DFT results

[SevenNet-l3i5 (machine-learned potential)] Cu2LuO2ScTe2 (space group No. 99): volume = 17.9 Å³ per atom